DFT results

bare a-HfO2, reaction Hf* + Hhfac(g) → Hf(hfac)* + H* (on O) at a top Hf atom (originally bonded to 5 O), 1.19 nm² cell by rev-vdW-DF2//r2SCAN+rVV10 (remark: not checked against measurements; one patch of a glass that a learned potential made) => reaction energy of ligand uptake -2.92 eV
fluorinated α-Al2O3(0001), with 15.3 F per nm², reaction Al(OCH3)2* + F* + CH3OH(g) → Al(OCH3)3* + HF(g) at a top Al atom (originally bonded to 3 O and 3 F), 1.37 nm² cell by HSE06-D3(BJ)//r2SCAN+rVV10 (remark: not checked against measurements; a state may be metastable) => reaction energy of ligand uptake 0.40 eV
α-AlF3(01-12) at its fivefold-coordinated site, reaction Al(hfac)2* + F* + Hhfac(g) → Al(hfac)3* + HF(g) at a top Al atom (originally bonded to 5 F), 1.92 nm² cell by r2SCAN+rVV10 (remark: not checked against measurements; a state may be metastable) => reaction energy of ligand uptake 0.99 eV
β-ZrF4(100), reaction Zr* + F* + SiCl4(g) → ZrCl* + SiFCl3(g) at a top Zr atom (originally bonded to 6 F), 1.54 nm² cell by r2SCAN+rVV10 (remark: not checked against measurements) => reaction energy of ligand uptake -0.29 eV
(100)-oriented HfF4 surface, reaction Hf(OCH3)2* + F* + Si(CH3)3(OCH3)(g) → Hf(OCH3)3* + SiF(CH3)3(g) at a top Hf atom (originally bonded to 6 F), 1.52 nm² cell by r2SCAN+rVV10 (remark: not checked against measurements; a state may be metastable) => reaction energy of ligand uptake -0.13 eV